Calculated properties

| Compound | Case | Functional | Remark | Result |
|---|---|---|---|---|
| SiO2 (amorphous, OH coverage 4.1 nm⁻²) | reaction O-H* + O-Ta(OEt)4* → (O)2Ta(OEt)3* + EtOH (later ligand exchange; following O-H* + Ta(OEt)5 → O-Ta(OEt)4* + EtOH; the grafted Ta is bonded to one O and one OH of the surface), cell area 1.45 nm² | RPBE//r²SCAN+rVV10 | not checked against measurements; one patch of a glass that a learned potential made | E(separated products) − E(initial state) -0.18 eV; reaction energy to the separated products, at the best site found -0.27 eV; E_adsorbed products − E_reactants, before desorption 0.00 eV; desorption energy of the gas-phase product -0.18 eV |
| Si(GeH3)(OH)2-GeH3 + HO2⁻ reaction in aqueous solution (Si–Ge bond oxidation, SiGe cluster model) | microsolvated by 2 additional H2O, c(etchant) = 1 mol/L, oxidation in multiple steps | B3LYP-D4/C-PCM | this method missed its lab check; rough, as its top isn't a saddle; ωB97M-V's barriers for Ge and SiGe are far above those from measured etch rates | G(top) − G(bottom) at 25 °C for the two points that set the ωB97M-V barrier 36.4 kJ mol⁻¹ |